Simulation summary

formula & symmetry & system & theory & remark & result \\
\hline
Mg4ZnO5 & C2/m & Li on Mg's site, site 4i at 0.2 0 0.8, in the growth that favours it most & r2SCAN with HSE06 band edges & further charges may be stable & formation energy in the 0 charge state with the Fermi level at the valence band maximum 1.09 eV; formation energy in the -1 charge state with the Fermi level at the valence band maximum 2.19 eV \\
zircon-type ScPO4 & I41/amd & Hf on Sc's site & r2SCAN with HSE06 band edges & further charges may be stable & unpaired electron count at charge +1 0.00; unpaired electron count at charge 0 1 \\
PSe(100) & P2₁/c, monoclinic & top layer Se, then 2 P & r2SCAN+rVV10 & - & average surface stress (f_xx + f_yy)/2 (positive in tension) 0.0 N/m \\
rock salt scandium monophosphide(111) & Fm3̄m, cubic & top layer half a layer of P, then Sc & r2SCAN & - & shift of the outer P atoms toward the vacuum, relative to the slab midplane -0.11 Å \\